Computed values

Ga dangling bond (backed by two As and one O) with Si in place of the Ga near the interface of Al2O3 on Ga-terminated GaAs(001), 0.7 Å inside GaAs from interface 1, the cation-terminated top GaAs (001) surface capped by Al₂O₃ | HSE06 hybrid DFT (remark: one site in one model; shallow levels aren't counted; the defect moves or rebonds away from this site) | q(EF = E_VBM), GaAs: 2 e | stable charge state at the CBM of GaAs: 0.00 e